Computed values

- ScAlN2 in P4/mmm, uniaxially strained by +3.6% along [110]: DFT-LDA hole mass (harmonic mean over directions) 0.270 m_e, energy relative to the unstrained cell 12.98 meV/atom, uniaxial stress, positive in tension 11.27 GPa
- cubic GaP, -0.8% equibiaxial strain in (001): GW (G₀W₀@PBE) computed band gap 2.1 eV; vs expt.: GaP (F-43m): band gap 2.25 eV (p-type)
- In2GaP3 in P-3m1: WC computed band gap 0.0 eV
- BeZnSeTe in P3m1, +0.75% equibiaxial strain in (0001): r²SCAN computed band gap 1.9 eV
- Li5Zn2 in R-3m: GGA-PBEsol density 2.524 g/cm³, mean distance to the nearest neighbour 2.657 Å, lattice constant a 4.473 Å, lattice constant c 18.85 Å, mean distance from the Zn site to its 14 nearest neighbours 2.898 Å
- rhombohedral GeTe: GGA-PBEsol (remark: doubtful) thermal expansion coefficient along the c axis at 300 K 5.753 10⁻⁶/K; vs expt.: linear thermal expansion coefficient 23 10⁻⁶/K (298 K)
- Zr2RuB in P6_3/mmc: GGA-PBEsol density of states within about 0.2 eV of the Fermi level 0.853 states/eV per atom, shear modulus (Hill average) 45.46 GPa, Young's modulus (Hill average) 124.7 GPa, elastic constant C11 185.1 GPa, elastic constant C12 137.2 GPa, elastic constant C13 138.3 GPa
- BaAlGeH in P3m1, +1% equibiaxial strain in (0001): BLYP energy relative to the unstrained cell 1.562 meV/atom, mean in-plane stress, positive in tension 1.091 GPa